Ti₄Pt₄Ge₃Si [Pmm2]
functional: PBEsol
remark: doubtful
static dielectric constant: 23.8

Rb2K2SeS [Pmn21], -1% biaxial strain in the (010) plane
functional: r2SCAN
remark: without LO-TO splitting
highest zone-center phonon frequency: 193 cm⁻¹